Simulation summary

ordered Al₁.₅In₀.₅S₃ [Cm], (001) biaxial strain, ε∥ = +3%, ε⊥ = 0 by DFT (PBEsol) → static dielectric constant ε0 7
K2MgGeSe4 [I-42m], +3.6% biaxial strain in the (110) plane, other dimensions held by r2SCAN meta-GGA → static dielectric constant ε0 9